Computed values

clean (110) facet of Mo, reaction Ru(tmm)(CO)3 → Ru(tmm)(CO)2* + CO* (Ru(tmm)(CO)3 = tricarbonyl(trimethylenemethane)ruthenium) at a full inhibitor layer of butanal (bound by butanal → C4H7O* + ½ H2; 5.9 per nm²), less one molecule per cell,, supercell area 1.54 nm², p_gas = 10 Pa by transition-state theory on rev-vdW-DF2//r²SCAN+rVV10 (remark: not checked against measurements; from a constrained structure, not a true saddle; the inhibitors move aside, over an unknown barrier; the top may be a constrained point on the way into the layer; with estimated vibrations) → Arrhenius activation energy of the reaction from the adsorbed state (250 °C) 2.08 eV, log10 of the rate constant of the reaction from the adsorbed state in s⁻¹ (250 °C) -9.1, log10 of the reaction probability per collision (250 °C) -24.9
clean (111) facet of Cu, reaction Hf(NMe2)4 → C8H23HfN4* + H* (by C-H scission; Hf(NMe2)4 = tetrakis(dimethylamido)hafnium) at a full inhibitor layer of trichloro(propyl)silane (bound by Si(nPr)Cl3 → SiC3H7Cl2* + Cl*; 2.0 per nm²), supercell area 1.48 nm², p_gas = 10 Pa by transition-state theory on optB88-vdW//r²SCAN+rVV10 (remark: not checked against measurements; an unconfirmed saddle; the inhibitors move aside, over an unknown barrier; with estimated vibrations) → Arrhenius activation energy of the reaction from the adsorbed state (250 °C) 0.24 eV, log10 of the rate constant of the reaction from the adsorbed state in s⁻¹ (250 °C) 7.6, log10 of the reverse rate constant in s⁻¹ (250 °C) 8.5, log10 of the reaction probability per collision (250 °C) -3.6
a-Si3N4 with an areal density of 4.3 per nm² for NH2 and 4.3 per nm² for NH, reaction [C4H10O3Si]H* + HfCl4 → [C4H10O3Si]HfCl3* + HCl at a full inhibitor layer of butyltrihydroxysilane (bound by Si(nBu)(OH)3 + NH2* → SiC4H11O3* + NH3; 3.4 per nm²), supercell area 1.16 nm², p_gas = 10 Pa by transition-state theory on HSE06-D3(BJ)//r²SCAN+rVV10 (remark: not checked against measurements; from a constrained structure, not a true saddle; its edge-sharing tetrahedra may be unusually reactive; one patch of a glass that a learned potential made; the slab has a lower form; the top may be a constrained point on the way into the layer; with estimated vibrations) → Arrhenius activation energy of the reaction from the adsorbed state (250 °C) 0.60 eV, log10 of the rate constant of the reaction from the adsorbed state in s⁻¹ (250 °C) 8.6, log10 of the reaction probability per collision (250 °C) -0.6
clean (110) facet of W, reaction HBpin → B(pin)* + H* (HBpin = pinacolborane), supercell area 1.13 nm², p_gas = 10 Pa by transition-state theory on r²SCAN+rVV10 (remark: this method missed its lab check on sticking probabilities) → Arrhenius activation energy of the reaction from the adsorbed state (250 °C) 0.05 eV, log10 of the prefactor of the reaction from the adsorbed state in s⁻¹ (250 °C) 13.4, log10 of the rate constant of the reaction from the adsorbed state in s⁻¹ (250 °C) 13.0, log10 of the reverse rate constant in s⁻¹ (250 °C) 10.4, log10 of the reaction probability per collision (250 °C) 0.0
bare Ru(0001), reaction Ru(chd)(CO)3 → Ru(chd)(CO)3* (between the inhibitors; Ru(chd)(CO)3 = tricarbonyl(1,3-cyclohexadiene)ruthenium) at a full inhibitor layer of 3-hexyne (bound by hexyne → C6H9* + ½ H2; 3.2 per nm²), less one molecule per cell,, 1.57 nm² cell, gas at 10 Pa by transition-state theory on rev-vdW-DF2//r²SCAN+rVV10 (remark: not checked against measurements; from a constrained structure, not a true saddle; the inhibitors move aside, over an unknown barrier; the top may be a constrained point on the way into the layer; with estimated vibrations) → Arrhenius activation energy of the reaction from the adsorbed state (250 °C) 0.63 eV, log10 of the rate constant of the reaction from the adsorbed state in s⁻¹ (250 °C) 4.6, log10 of the reaction probability per collision (250 °C) -9.8
a-Ta2O5 slab with 4.7 surface OH per nm², reaction [C4H9O3P]H* + Ru(EtCp)2 → [C4H9O3P]Ru(EtCp)* + EtCpH (Ru(EtCp)2 = bis(ethylcyclopentadienyl)ruthenium) at a full inhibitor layer of butylphosphonic acid (bound by BuPO3H2 + OH* → PC4H10O3* + H2O; 4.7 per nm²), supercell area 1.27 nm², p_gas = 10 Pa by transition-state theory on r²SCAN+rVV10 (remark: not checked against measurements; from a constrained structure, not a true saddle; one patch of a glass that a learned potential made; the slab has a lower form; with estimated vibrations) → Arrhenius activation energy of the reaction from the adsorbed state (250 °C) 6.01 eV, log10 of the prefactor of the reaction from the adsorbed state in s⁻¹ (250 °C) 12.0, log10 of the rate constant of the reaction from the adsorbed state in s⁻¹ (250 °C) -45.8, log10 of the reaction probability per collision (250 °C) -58.1
dried a-SiO2 with strained, exposed Si sites and 1.4 free OH/nm², reaction Ge2H6 → GeH2(GeH3)* + H* (opening one of the surface's Si-O bonds), supercell area 1.45 nm², p_gas = 10 Pa by transition-state theory on ωB97M-V//r²SCAN+rVV10 (remark: r2SCAN+rVV10 missed its lab check on sticking probabilities; one patch of a glass that a learned potential made; the slab has a lower form) → Arrhenius activation energy of the reaction from the adsorbed state (250 °C) 0.68 eV, log10 of the rate constant of the reaction from the adsorbed state in s⁻¹ (250 °C) 4.6, log10 of the reverse rate constant in s⁻¹ (250 °C) 0.9, log10 of the forward rate per site in s⁻¹, ignoring the reverse reaction (250 °C) -2.5
amorphous HfO2 with 6.7 OH per nm², reaction [C3H7O]* + HfCp(NMe2)3 → NMe2* + [C3H7O]Hf(C5H5)(NMe2)2 (HfCp(NMe2)3 = (cyclopentadienyl)tris(dimethylamido)hafnium) at a full inhibitor layer of isopropanol (bound by iPrOH + OH* → C3H7O* + H2O; 5.0 per nm²), 1.19 nm² cell, gas at 10 Pa by transition-state theory on rev-vdW-DF2//r²SCAN+rVV10 (remark: not checked against measurements; from a constrained structure, not a true saddle; one patch of a glass that a learned potential made; with estimated vibrations) → Arrhenius activation energy of the reaction from the adsorbed state (250 °C) 4.98 eV, log10 of the rate constant of the reaction from the adsorbed state in s⁻¹ (250 °C) -39.9, log10 of the reaction probability per collision (250 °C) -53.4
amorphous Al2O3 with 7.2 OH per nm², reaction O-H* + B2H6 → O-B2H5* + H2, 1.11 nm² cell, gas at 10 Pa by transition-state theory on rev-vdW-DF2//r²SCAN+rVV10 (remark: this method missed its lab check on sticking probabilities; a higher saddle may lie on the way; includes a surface proton's move; one patch of a glass that a learned potential made; other bonds change too; the slab has a lower form) → Arrhenius activation energy of the reaction from the adsorbed state (250 °C) 0.62 eV, log10 of the rate constant of the reaction from the adsorbed state in s⁻¹ (250 °C) 5.8
TiN (100), bare, reaction butanal → C4H7O* + H* (by C-H scission, on the surface's metal atoms), supercell area 1.16 nm², p_gas = 10 Pa by transition-state theory on r²SCAN+rVV10 (remark: this method missed its lab check on sticking probabilities) → Arrhenius activation energy of the reaction from the adsorbed state (250 °C) 1.01 eV, log10 of the prefactor of the reaction from the adsorbed state in s⁻¹ (250 °C) 13.5, log10 of the rate constant of the reaction from the adsorbed state in s⁻¹ (250 °C) 3.7, log10 of the reverse rate constant in s⁻¹ (250 °C) 3.8, log10 of the reaction probability per collision (250 °C) -0.4
hydroxylated (-111) surface of monoclinic ZrO2, with 4.5 bridging OH groups per nm², reaction O-H* + MoCl5 → O-MoCl4* + HCl at a full inhibitor layer of aniline (bound by aniline + OH* → C6H6N* + H2O; 2.3 per nm²), less one molecule per cell,, supercell area 1.33 nm², p_gas = 10 Pa by transition-state theory on HSE06-D3(BJ)//r²SCAN+rVV10 (remark: not checked against measurements; its electronic state is in doubt; with estimated vibrations) → Arrhenius activation energy of the reaction from the adsorbed state (400 °C) 0.76 eV, log10 of the rate constant of the reaction from the adsorbed state in s⁻¹ (400 °C) 7.9, log10 of the reverse rate constant in s⁻¹ (400 °C) 6.9, log10 of the reaction probability per collision (400 °C) 0.0
bare Pt(111), reaction RuCp2 → C10H9Ru* + H* (by C-H scission; RuCp2 = bis(cyclopentadienyl)ruthenium), 1.07 nm² cell, gas at 10 Pa by transition-state theory on optB88-vdW//r²SCAN+rVV10 (remark: r2SCAN+rVV10 missed its lab check on sticking probabilities; a higher saddle may lie on the way; crowded by its periodic images; its electronic state is in doubt; the adsorbed molecule has a nearly broken bond; with estimated vibrations) → Arrhenius activation energy of the reaction from the adsorbed state (250 °C) 0.97 eV, log10 of the rate constant of the reaction from the adsorbed state in s⁻¹ (250 °C) 4.3